DFT results

Q: What does LAK ΔSCF on r2SCAN geometries give for an In atom (with a share of the trapped electrons; neighbours O at 2.10, 2.15 and 2.17 Å; nearest metal In at 2.78 Å; 1.88 Å from the defect) at an O vacancy holding one H (charge -1; as H on metal; the missing O was bonded to 3 In; nearest metals In at 1.7 Å, In at 1.9 Å, In at 2.2 Å, In at 3.3 Å and In at 3.7 Å) in amorphous InZnO_x (In/Zn = 2/1) (remark: not checked against measurements; a learned potential made the glass; it may ionize in a larger cell; metals trap two of the electrons, and in HSE06 such forms are almost never as stable as charge +1; without the cell's charged background, about 0.2 eV higher per unit of positive charge)?
A: The In 3d chemical shift in binding energy, referenced to the average of all In sites in the defect-free film is -0.24 eV.

Task: estimate the optB86b-vdW on r2SCAN geometries result for vacancy-assisted Sb migration in tantalum carbide (Fm-3m) (Ta-site species + V_Ta pair, chemical-potential range cut off by elemental precipitation or spontaneous vacancies, stability against other compounds not imposed) (remark: the same calculation in r2SCAN missed its lab check; diffusion in real samples may be far faster).
Answer: activation energy of diffusion with equilibrium vacancies, Ta-rich 8.19 eV and activation energy of diffusion with equilibrium vacancies, C-rich 7.59 eV

Task: estimate the HSE06 on r2SCAN geometries result for an O atom (bonded to 2 In and 1 Ga; 3.72 Å from the defect) at interstitial H (charge +1; as a hydroxyl; nearest metals Ga at 2.3 Å, In at 2.4 Å, In at 2.6 Å, Ga at 2.7 Å and In at 2.9 Å) in amorphous InGaO_x (In/Ga = 1/2) (remark: such values missed their lab check; a learned potential made the glass).
Answer: nuclear quadrupole coupling constant C_Q of ¹⁷O 4.01 MHz

Task: estimate the PBEsol on HSE06 geometries result for the F_O-F_O complex in rutile titanium dioxide (charge 0, spin 1, about C2 symmetry, nucleus: Ti with 6 O at 1.91 to 2.00 Å, 3.56 Å from the atom with the most spin, mean of 2 alike).
Answer: Voronoi atomic spin population ρ 0.028 electrons

Task: estimate the hybrid DFT (HSE06) result for the O_N-Si_B complex in cubic boron nitride (charge +1, spin 1/2, about Cs symmetry, nucleus: B with 4 N at 1.55 to 1.57 Å, 2.39 Å from the atom with the most spin, mean of 2 alike) (remark: this charge is never the stable one; in a test radical the isotropic part was over 25% off the all-electron value).
Answer: isotropic ¹¹B hyperfine coupling constant 16.8 MHz and axial part b of the boron-11 hyperfine tensor (where A∥ = a + 2b) 1.90 MHz

Task: estimate the PW6B95-D3(BJ)//ωB97X-D3(BJ) result for the pre-reaction complex of the gas-phase silylation MoBr4 + SiH2Cl2 → Mo(SiHCl2)Br3 + HBr (2S+1 = 3) (remark: not checked against measurements).
Answer: H(298 K) − ΣH(free reactants, 298 K) -13.9 kJ/mol

Task: estimate the LAK on r2SCAN geometries result for an O atom (bonded to 2 In and 2 Zn at 1.96 to 2.25 Å) in a-InGaZnO (In:Ga:Zn = 2:1:3) (no defects, quench #3) (remark: such values missed their lab check; a learned potential made the glass).
Answer: nuclear quadrupole coupling constant C_Q of ¹⁷O 2.56 MHz

Q: What does TASK give for the O_C–H complex near the interface between SiO2 and the polar faces of 4H-SiC (4.2 Å inside 4H-SiC from interface 1, SiO2/4H-SiC on the (0001) Si face) (remark: one site in one model; one charge is only metastable; the same calculation in HSE06 missed its lab check)?
A: The +3/+1 CTL referenced to the 4H-SiC VBM is -0.10 eV and the +2/+1 CTL referenced to the 4H-SiC VBM is -1.35 eV.

Task: estimate the r2SCAN+rVV10 result for the reaction Al* + 3 F* + Al(CH3)3(g) → Al vacancy + AlF2(CH3)(g) + AlF(CH3)2(g) at a top Al atom (originally bonded to 6 F) on α-AlF3(01-12) at its sixfold site (1.92 nm² cell) (remark: this method missed its lab check on which materials etch).
Answer: net reaction energy per atom removed 5.36 eV

Q: What does rev-vdW-DF2 give for the reaction Ru(C6H6)(chd)* → Ru(cyclo[CCHCHCHCHCH])(chd)* + H* on Ru(10-15) precovered with 11.8 H per nm² (1.69 nm² cell, chd: 1,3-cyclohexadiene) (remark: this method missed its lab check on clean surfaces' barriers)?
A: The ETS − E(gas-phase reactant) is -1.89 eV and the change in apparent activation energy relative to the clean surface, both measured from the gas phase is 1.95 eV.

Task: estimate the r2SCAN molecular dynamics result for one impact of a neutral 25 eV Ar atom on chlorinated monoclinic-phase HfO2(-111), 2.3 nm⁻² terminal Cl plus 6.9 nm⁻² bridging Cl (incident along the normal, aimed at a point 0.1 Å from the highest Hf atom, on a line that passes 0.10 Å from Hf at the top and 1.27 Å from O 1.5 Å below the top, slab at 0 K) (remark: the total energy wasn't well conserved; one trajectory, not a mean).
Answer: highest recoil energy among the slab's oxygen atoms 0.94 eV and highest recoil energy among the slab's hafnium atoms 7.78 eV

Task: estimate the r2SCAN+rVV10 result for a surface W atom (bonded to 10 W, and to 3 C of the adsorbate; level with the adsorbate-free surface's top heavy atom) beside intact adsorbed ZrCp(NMe2)3 on bare W(110) (coverage 0.88 per nm²) (remark: partly dissociated, with a bond stretched by over 18%).
Answer: W-W bond length (min) 2.67 Å, longest W–W bond length 3.21 Å, minimum W–C bond distance to the adsorbed species 2.13 Å and longest W–C bond length to the adsorbate 2.44 Å

Task: estimate the hybrid DFT (HSE06) result for the Nb_Zr-Sc_Zr complex in monoclinic zirconium dioxide (P21/c) (charge +1, spin 1/2, about C1 symmetry, nucleus: Zr with 7 O at 2.04 to 2.27 Å, 2.18 Å from the atom with the most spin) (remark: a lower, rearranged state exists).
Answer: Voronoi atomic spin population ρ -0.012 electrons, s contribution to the site's PAW-sphere spin magnetisation -0.003 electrons, l = 1 component of the spin population in the atom's PAW sphere -0.001 electrons and d contribution to the site's PAW-sphere spin magnetisation -0.010 electrons

Q: What does r2SCAN+rVV10 give for a short-circuited TiN(111)/ZrO2(001)/TiN(111) capacitor with a polar Pca2_1 film and Ti-terminated electrodes (8 cation planes thick, rock-salt TiN strained to fit the film, abrupt single-domain model, polarization counted from cubic fluorite, with 1/2 F added for each outermost cation at its top interface, polarized toward the top interface) (remark: not checked against measurements; includes any change in the interface's reconstruction)?
A: The energy change from the stoichiometric interface (relative to F2 at 0 K, uncorrected) is -5.07 eV per F added.

Task: estimate the B3LYP-D4/C-PCM result for the sixth transition state in the aqueous oxidation of the Cd-Te bond of Cd(OH)(H2O)2-TeH (a cluster model of CdTe) by H2O2 (3 further explicit waters, etchant at 1 mol/L, multistep oxidation; at this point: 2 H transfers).
Answer: d(Cd–Te) for the bond to the leaving group 2.915 Å and magnitude of the imaginary vibrational frequency 558 cm⁻¹

Q: What does DFT (r2SCAN) give for dititanium nitride (P42/mnm) (anti-rutile-type structure, in shear on (010) along [001], other stresses relaxed)?
A: The energy increase ΔE relative to the unsheared crystal at 1.4% shear strain is 1.1 meV atom⁻¹, the energy increase ΔE relative to the unsheared crystal at 3.5% shear strain is 7.2 meV atom⁻¹, the energy increase ΔE relative to the unsheared crystal at 7% shear strain is 28.5 meV atom⁻¹, the energy increase ΔE relative to the unsheared crystal at 10.5% shear strain is 62.9 meV atom⁻¹, the energy increase ΔE relative to the unsheared crystal at 14% shear strain is 109.4 meV atom⁻¹ and the energy increase ΔE relative to the unsheared crystal at 17.5% shear strain is 165.6 meV atom⁻¹.